{"compound": "Li (lithium)", "system": "film with its surfaces parallel to the (110) planes, about 10 Å thick, with lead in place of the outermost lithium", "method": "r²SCAN", "mean density of states in a window of roughly ±0.2 eV centred on EF [states/eV per atom]": 0.428}
{"compound": "PtNiGeSi", "space_group": "Pmn21, no. 31", "system": "(100) facet, 7.1-Å-thick slab", "method": "GGA-PBE", "mean density of states in a window of roughly ±0.2 eV centred on EF [states/eV per atom]": 0.451}
{"compound": "NiAgAl2", "space_group": "R-3m, no. 166", "method": "GGA-PBE", "mean density of states in a window of roughly ±0.2 eV centred on EF [states/eV per atom]": 0.374, "average vF [10⁵ m/s]": 7.246}
{"compound": "TiGeSi", "space_group": "F222, no. 22", "system": "(110) facet, 8.5-Å-thick slab", "method": "GGA-PBE", "mean density of states in a window of roughly ±0.2 eV centred on EF [states/eV per atom]": 0.574}
{"compound": "RhPd2", "space_group": "C2/m, no. 12", "system": "(100) facet, 13.5-Å-thick slab", "method": "GGA-PBE", "mean density of states in a window of roughly ±0.2 eV centred on EF [states/eV per atom]": 2.311}
{"compound": "B2 CoFe", "space_group": "Pm-3m, no. 221", "system": "(110) facet, 6.0-Å-thick slab", "method": "GGA-PBE", "mean density of states in a window of roughly ±0.2 eV centred on EF [states/eV per atom]": 0.752, "spin polarization ratio near the Fermi energy [%]": -58.74, "largest single-site spin moment (m_max) [Bohr magnetons]": 2.872}
{"compound": "Si5CGe4", "space_group": "R3m", "system": "(11-20) surface, 7.5 Å film", "method": "r²SCAN", "mean density of states in a window of roughly ±0.2 eV centred on EF [states/eV per atom]": 0.218}
{"compound": "W (tungsten)", "system": "film with its surfaces parallel to the (110) planes, about 11 Å thick, with niobium in place of the outermost tungsten", "method": "GGA-PBE", "mean density of states in a window of roughly ±0.2 eV centred on EF [states/eV per atom]": 0.672}
{"compound": "SrPtIn2", "space_group": "Cmcm, no. 63", "system": "(001) facet, 8.0-Å-thick slab", "method": "GGA-PBEsol", "remark": "doubtful", "mean density of states in a window of roughly ±0.2 eV centred on EF [states/eV per atom]": 0.792}
{"compound": "TaTiRu2", "space_group": "Pmma, no. 51", "system": "(100) facet, 8.8-Å-thick slab", "method": "GGA-PBE", "mean density of states in a window of roughly ±0.2 eV centred on EF [states/eV per atom]": 0.601}
{"compound": "LaNiSi2", "space_group": "Cmcm", "system": "(001) surface, 4.1 Å film", "method": "LDA", "mean density of states in a window of roughly ±0.2 eV centred on EF [states/eV per atom]": 0.851}
{"compound": "WSi2 (tungsten disilicide)", "system": "film with its surfaces parallel to the (001) planes, about 8 Å thick, with germanium in place of the outermost silicon", "method": "r²SCAN", "mean density of states in a window of roughly ±0.2 eV centred on EF [states/eV per atom]": 0.498}
{"compound": "2H-tantalum disulfide", "space_group": "P63/mmc, no. 194", "system": "ultrathin sheet, 2-layer", "method": "GGA-PBE", "mean density of states in a window of roughly ±0.2 eV centred on EF [states/eV per atom]": 0.745}
{"compound": "Ni2GeSi", "space_group": "Pmc21", "system": "(010) surface, 16.9 Å film", "method": "LDA", "mean density of states in a window of roughly ±0.2 eV centred on EF [states/eV per atom]": 0.427}
{"compound": "NbSiC2", "space_group": "P63mc", "system": "(10-10) surface, 5.5 Å film", "method": "GGA-PBE", "mean density of states in a window of roughly ±0.2 eV centred on EF [states/eV per atom]": 0.467}
{"compound": "umangite (Cu3Se2)", "system": "(100) facet, 6.2-Å-thick slab", "method": "vdW-DF-C09", "mean density of states in a window of roughly ±0.2 eV centred on EF [states/eV per atom]": 0.740}